Compound, Space group, Method, Calculated band gap [eV]
rhombohedral CdScPS, R3m, SCAN, 2.26
monoclinic Hf2VWC4, C2/m, LAK, 0.00